PBEsol on HSE06 bands+SOC gives ScGaAlN3 [P3m1] (-0.75% equibiaxial strain in (0001)) a spherically averaged electron mobility μ_n (300 K) of 239.5 cm² V⁻¹ s⁻¹, a 300 K electron mobility averaged within the strain plane of 246.0 cm² V⁻¹ s⁻¹, a μ_n (300 K, normal to strain plane) of 226.5 cm² V⁻¹ s⁻¹, a μ_h (300 K, directional average) of 104.6 cm² V⁻¹ s⁻¹, a mean in-plane hole mobility at 300 K (plane of strain) of 38.94 cm² V⁻¹ s⁻¹ and a μ_h (300 K, perpendicular to the strained plane) of 235.9 cm² V⁻¹ s⁻¹.

vdW-DF-cx gives Ca2Pd2Cd [Immm] (remark: doubtful: it includes the strain energy of another functional's geometry) a formation enthalpy of -0.63 eV/atom.

DFT-PBEsol predicts that disilicon dinitride oxide [Cmc2_1] (-4.5% equibiaxial strain in (010)) has a calculated E_g of 5.60 eV.

DFT-r2SCAN gives Sc2RuNi [Fm-3m] a λ_ep of 0.074 and an electronic mean free path at T = 300 K of 31.18 nm.

DFT (LDA) predicts that hexagonal close-packed elemental rhodium has a N(E) within ~0.2 eV of E_F of 1.542 states/eV per atom, a mean Fermi speed of 4.305 10⁵ m/s, an isotropic shear modulus μ (Hill approximation) of 124.7 GPa, a VRH Young's modulus of 330.8 GPa, an elastic modulus C11 of 518.9 GPa and an elastic modulus C12 of 202.7 GPa. As measured, Rh (Fm-3m) has a Young's modulus of 386 GPa (293 K, 99% purity). As measured, Rh (fcc, Fm-3m) has a shear modulus of 150 GPa.

PET-OMAD-S (machine-learned potential) predicts that La4In3Ga [R-3m] has a minimum optical phonon frequency ω_min at the Γ point (imaginary modes negative) of 33.33 cm^-1.

HLE17 predicts that LiFeI4 [I-4] (remark: not the ground state) has a magnetic moment of 0.83 μB/atom.

LAK predicts that cadmium tin diarsenide [P-4m2] has a calculated E_g of 0.00 eV. When CdSnAs2 (chalcopyrite, I-42d) is measured, the band gap is 0.26 eV (298 K).

DFT-PBEsol gives TaSnSe2 [P-6m2] a volume per atom of 22.9 Å^3/atom.

DFT-PBEsol predicts that Ru4HfSi3 [Im-3m] has a polycrystalline transverse sound velocity of 3.364 km s⁻¹ and a Debye temperature derived from elastic moduli of 472.4 K.

mBEEF gives LuCo4Au [F-43m] a formation enthalpy of -0.23 eV/atom.

DFT-HSE06 gives BaPdZn2 [R-3m] (+3.6% biaxial strain in the (0001) plane, other dimensions held) (remark: without LO-TO splitting) a highest phonon wavenumber at q = 0 (without LO–TO splitting) of 133 cm^-1.